Calculated properties

rhombohedral AgAsSe2 [R-3m] / HSE06 hybrid DFT (remark: without LO-TO splitting) / highest-frequency Γ mode without LO–TO splitting 210 1/cm